Computed values

Sr3Ti2O7 member of the Ruddlesden-Popper homologous series, (001) film clamped to the lattice of SrVO3, space group Ccce, the ideal Ruddlesden-Popper cell's axes a ≤ b by PBEsol on r2SCAN+rVV10 geometries (remark: this method missed its lab check) → electronic dielectric constant along a 5.60, high-frequency dielectric constant along b 5.60, high-frequency dielectric constant along c 5.21
perovskite SrTiO3 with 1 Y for Sr and 1 Al for Ti in 8 formula units, one quasi-random cell, stress-free, space group P1, pseudocubic axes a ≤ b ≤ c by PBEsol (remark: the same calculation in PBEsol on the r2SCAN+rVV10 structure missed its lab check) → electronic dielectric constant along a 5.89, high-frequency dielectric constant along b 5.90, high-frequency dielectric constant along c 5.75
anatase TiO2 with 2 Al for Ti and 1 O vacancy in 12 formula units, one quasi-random cell, stress-free, space group P1, the ideal anatase cell's axes a ≤ b by PBEsol on r2SCAN+rVV10 geometries (remark: this method missed its lab check) → electronic dielectric constant along a 5.80, high-frequency dielectric constant along b 5.45, high-frequency dielectric constant along c 5.49
anatase TiO2 with 1 Pb for Ti and 2 F for O in 8 formula units, lowest arrangement found, stress-free, space group P-42m, the ideal anatase cell's axes a ≤ b by PBEsol on r2SCAN+rVV10 geometries (remark: this method missed its lab check) → electronic dielectric constant along a 5.87, high-frequency dielectric constant along b 5.87, high-frequency dielectric constant along c 5.82